First-principles data

| compound | space group | system | theory | remark | result | lab value |
|---|---|---|---|---|---|---|
| L12 triiron aluminide | Pm-3m, no. 221 | - | DFT (PBEsol) | - | lowest Γ-point phonon frequency excluding acoustic modes (imaginary reported as negative) 227.9 cm-1 | - |
| Zn3Zr | Pm-3m, no. 221 | - | PET-OMat-S (machine-learned potential) | - | lowest Γ-point phonon frequency excluding acoustic modes (imaginary reported as negative) 96.75 cm-1 | - |
| InNbS2 | P-6m2, no. 187 | - | DFT (PBEsol) | - | lowest Γ-point phonon frequency excluding acoustic modes (imaginary reported as negative) 13.02 cm-1 | - |
| Hf2FeKO6 | Pmmm, no. 47 | - | PET-OMat-S (machine-learned potential) | - | lowest Γ-point phonon frequency excluding acoustic modes (imaginary reported as negative) 56.33 cm-1 | - |
| Pb2Cs2Br3I3 | Pmmm, no. 47 | - | DFT (PBEsol) | - | lowest Γ-point phonon frequency excluding acoustic modes (imaginary reported as negative) -25.24 cm-1 | - |
| K2NiF4-type strontium orthostannate | I4/mmm, no. 139 | - | rigid-ion Morse (force field) | - | lowest Γ-point phonon frequency excluding acoustic modes (imaginary reported as negative) 88.53 cm-1 | - |
| Zr3Hf3Ge2O16 | C2, no. 5 | - | MACE-MPA-0+D3(BJ) (machine-learned potential) | - | lowest Γ-point phonon frequency excluding acoustic modes (imaginary reported as negative) 83.26 cm-1 | - |
| Ca4SbBiO | I4mm, no. 107 | - | MACE-MPA-0 (machine-learned potential) | - | lowest Γ-point phonon frequency excluding acoustic modes (imaginary reported as negative) 65.87 cm-1 | - |
| CrPb2O5 | C2/m | - | r2SCAN meta-GGA | - | lowest Γ-point phonon frequency excluding acoustic modes (imaginary reported as negative) 39.98 cm-1; relative permittivity εr (electronic contribution, averaged over directions) 4.920; direction-averaged n(0) 2.218 | refractive index 2.44 (phoenicochroite, at 589 nm, middle principal value) |
| GaAl3Sc2N6 | P4mm, no. 99 | - | SevenNet-0 (machine-learned potential) | - | lowest Γ-point phonon frequency excluding acoustic modes (imaginary reported as negative) 52.15 cm-1 | - |
| PbCu2S2 | I4/mmm | - | AM05 | - | lowest Γ-point phonon frequency excluding acoustic modes (imaginary reported as negative) 28.00 cm-1 | - |
| NbKH3 | Pm-3m, no. 221 | - | DFT (PBEsol) | - | lowest Γ-point phonon frequency excluding acoustic modes (imaginary reported as negative) 182.0 cm-1 | - |
| Sn2Cu9Au | P3m1, no. 156 | - | SevenNet-l3i5 (machine-learned potential) | - | lowest Γ-point phonon frequency excluding acoustic modes (imaginary reported as negative) 15.65 cm-1 | - |
| HfW | Pm-3m | +1.6% biaxial strain in the (110) plane | DFT (PBEsol) | - | lowest Γ-point phonon frequency excluding acoustic modes (imaginary reported as negative) 150.0 cm-1 | - |
| α′-InAg3 | Pm-3m, no. 221 | +1.6% biaxial strain in the (111) plane | r²SCAN+D4 | - | lowest Γ-point phonon frequency excluding acoustic modes (imaginary reported as negative) 87.22 cm-1 | - |
| BiScO4 | I-4, no. 82 | - | SevenNet-l3i5+D3(BJ) (machine-learned potential) | - | lowest Γ-point phonon frequency excluding acoustic modes (imaginary reported as negative) 89.26 cm-1 | - |
| Hf2BiLiO6 | I-42m, no. 121 | - | MACE-MPA-0 (machine-learned potential) | - | lowest Γ-point phonon frequency excluding acoustic modes (imaginary reported as negative) -220.7 cm-1 | - |
| In4P2AsSb | P-4m2 | at 4 GPa | GFN1-xTB (tight binding) | - | lowest Γ-point phonon frequency excluding acoustic modes (imaginary reported as negative) -43.50 cm-1 | - |
| SnBaS3 | P63/mmc, no. 194 | - | DFT (PBEsol) | - | lowest Γ-point phonon frequency excluding acoustic modes (imaginary reported as negative) -56.01 cm-1 | - |
| MoNb | Cmmm, no. 65 | - | MACE-MPA-0 (machine-learned potential) | - | lowest Γ-point phonon frequency excluding acoustic modes (imaginary reported as negative) 175.4 cm-1 | - |
| SnEuO2S | P4/mmm, no. 123 | - | MACE-MPA-0 (machine-learned potential) | - | lowest Γ-point phonon frequency excluding acoustic modes (imaginary reported as negative) -161.4 cm-1 | - |
| wurtzite aluminum nitride | P63mc, no. 186 | - | DFT (PBEsol) | - | lowest Γ-point phonon frequency excluding acoustic modes (imaginary reported as negative) 235.7 cm-1 | - |
| Sn2PbZn3P6 | P-4m2, no. 115 | - | DFT (PBE) | - | lowest Γ-point phonon frequency excluding acoustic modes (imaginary reported as negative) 44.42 cm-1 | - |
| PtS2 | P-3m1 | +1.6% uniaxial strain along [1-100], other dimensions held | PET-MAD-S 1.6+D3(BJ) (machine-learned potential) | doubtful: it relaxed to a cell whose proportions differ from the given one's by over 8% | lowest Γ-point phonon frequency excluding acoustic modes (imaginary reported as negative) 298.3 cm-1 | - |
| PtVCa2O6 | C2/m, no. 12 | - | PET-OMat-S (machine-learned potential) | - | lowest Γ-point phonon frequency excluding acoustic modes (imaginary reported as negative) -80.34 cm-1 | - |
| hcp scandium | - | at 4.5 GPa | PET-OMat-S (machine-learned potential) | - | lowest Γ-point phonon frequency excluding acoustic modes (imaginary reported as negative) 130.9 cm-1 | - |
| HfTiS4 | P-3m1 | -1% biaxial strain in the (0001) plane | rev-vdW-DF2 | - | lowest Γ-point phonon frequency excluding acoustic modes (imaginary reported as negative) 33.42 cm-1 | - |
| NiHfSi2 | P4/mmm, no. 123 | - | MACE-MPA-0 (machine-learned potential) | - | lowest Γ-point phonon frequency excluding acoustic modes (imaginary reported as negative) -27.91 cm-1 | - |
| AlTiN2 | P3m1, no. 156 | - | DFT (PBEsol) | - | lowest Γ-point phonon frequency excluding acoustic modes (imaginary reported as negative) 133.2 cm-1 | - |
| Li2NaH3 | P-3m1, no. 164 | +2% uniaxial strain along [11-20] | DFT (PBEsol) | - | lowest Γ-point phonon frequency excluding acoustic modes (imaginary reported as negative) 154.6 cm-1; relative permittivity εr (electronic contribution, averaged over directions) 3.907 | - |
| ordered Si0.5Ge0.5 | P21/m, no. 11 | -1% biaxial strain in the (001) plane | Tersoff (force field) | - | lowest Γ-point phonon frequency excluding acoustic modes (imaginary reported as negative) 126.0 cm-1 | - |
| CdK4P2 | R-3m, no. 166 | +1.6% uniaxial strain along [11-20], other dimensions held | DFT (PBEsol) | - | lowest Γ-point phonon frequency excluding acoustic modes (imaginary reported as negative) 51.05 cm-1 | - |